Computed values

Crystal & Symmetry & Theory & Result \\
\hline
La4S5Y & I4/m, tetragonal & r2SCAN & unscreened plasma energy of the conduction electrons 5.24 eV; first (lowest) plasmon energy 12.05 eV; −ε1/ε2 at 633 nm 1.6; solar absorptivity of the opaque material 35 %; daylight transmittance of a 10 nm film 76 %; hyperbolic bandwidth 0.00 eV \\
AuGaV & C2/m, monoclinic & r2SCAN+SOC & magneto-crystalline anisotropy energy density K_MCA 1.35 MJ/m³; magnetocrystalline anisotropy energy 0.40 meV per magnetic atom \\
LaNaO12Sr2Ti4 & P-42m, tetragonal & HSE06 & bandgap calculated with spin–orbit coupling (SOC) 3.39 eV \\
B2Co3Hf & P6/mmm, hexagonal & r2SCAN & occupation n_5d per Hf atom 3.0; centre of gravity of the occupied Hf 5d states with respect to the Fermi energy -3.28 eV; occupation n_3d per Co atom 7.8; centre of gravity of the occupied Co 3d states with respect to the Fermi energy -2.37 eV; occupation n_2p per B atom 2.6; centre of gravity of the occupied B 2p states with respect to the Fermi energy -4.46 eV \\
Au9In2La & R-3m, rhombohedral & r2SCAN & average partial charge on lanthanum by Bader partitioning 1.79 e; average partial charge on gold by Bader partitioning -0.33 e; average partial charge on indium by Bader partitioning 0.59 e \\
CrO8RbS2 & P-3, trigonal & r2SCAN+SOC & m_orb(Cr) for M ∥ c -0.028 μ_B; m_orb(Cr) for M ∥ a -0.028 μ_B \\
Cr2FeB2 & Immm & r2SCAN & average partial charge on chromium by Bader partitioning 0.88 e; average partial charge on iron by Bader partitioning -0.10 e; average partial charge on boron by Bader partitioning -0.83 e \\
AlSnZn & P4/nmm, tetragonal & r2SCAN & shear elastic modulus 16.4 GPa; E 45.4 GPa; Poisson ratio 0.39; volumetric mass density 6.01 g/cc; bulk modulus of elasticity 66.2 GPa; universal anisotropy index (5G_V/GR + KV/KR − 6) 0.26 \\
Ba2LaCu2TaO8 & P4/mmm & r2SCAN & bulk-to-shear modulus ratio 1.76; speed of sound (longitudinal) 5.75 km s⁻¹; transverse wave speed cT 3.27 km s⁻¹; average acoustic velocity 3.63 km s⁻¹; TD 453 K; lower limit of lattice thermal conductivity 1.2 W/(m K) \\
In4Mg3Sn & C2/m, monoclinic & r2SCAN & volume-normalized absorption cross section of a small nanosphere in water (400–700 nm) 5.0 μm²/μm³; volume-normalized absorption cross section of a small nanosphere in water (700–1350 nm) 1.5 μm²/μm³ \\
Ba2MoO6Y & P21/c, monoclinic & r2SCAN+U & magnetic moment 0.1 μ_B/atom \\
CaLa2Ni8Pt & R-3m & r2SCAN & partial DOS of Ca 3d states at EF per eV and Ca atom 0.14; partial DOS of La 5d states at EF per eV and La atom 0.31; partial DOS of La 4f states at EF per eV and La atom 0.039; partial DOS of Ni 3d states at EF per eV and Ni atom 0.61; partial DOS of Pt 5d states at EF per eV and Pt atom 0.17 \\
CaLa2Cu4Si4 & Immm & r2SCAN & La NQCC (absolute value) 26.2 MHz; highest-frequency La NQR line 5.62 MHz \\
KCrP2Se2S5 & C2 & r2SCAN+rVV10 & largest sphere-integrated spin magnetic moment 2.74 μ_B \\
LiBaCl3 & Pm-3m & r2SCAN & minimum Li–Cl interatomic distance 2.43 angstrom; minimum Ba–Cl interatomic distance 3.44 angstrom \\
K2SrTe4Th & P2/m, monoclinic & r2SCAN+rVV10 & valence-band separation Ev1 − Ev2 0.07 eV \\